Computed values

r2SCAN meta-GGA predicts that the scandium zirconium iron silicide ScZrFeSi2 in C2/m has a largest spin moment within a sphere of 1.90 μB.